Simulation summary

We ran r2SCAN+rVV10 on Rb2TeI2Br4 in I4/m and found that its CBM effective mass is 0.52 mₑ.

When PtNaIO6 in P-31c is calculated with DFT-r2SCAN, the Pt 5d orbital occupancy per atom is 7.6, the occupied Pt 5d band center relative to the valence band maximum is -3.48 eV, the I 5p orbital occupancy per atom is 1.5, the occupied I 5p band center relative to the valence band maximum is -6.77 eV, the O 2p orbital occupancy per atom is 4.9 and the occupied O 2p band center relative to the valence band maximum is -3.26 eV.

When PaPbLiS4 in Imma is calculated with r2SCAN+rVV10, the computed min. direct gap (incl. SOC) is 1.15 eV.

We ran DFT-r2SCAN on Ca5Ni3 in I4/mcm and found that its plasma frequency ωp is 1.97 eV, its root-mean-square Fermi velocity is 2.44 ×10⁵ m/s, its ρλ is 35.3 ×10⁻¹⁶ Ω m², its minimum plasma frequency is 1.84 eV, its maximum plasma frequency is 2.19 eV and its ρλ product along the best axis is 28.7 ×10⁻¹⁶ Ω m².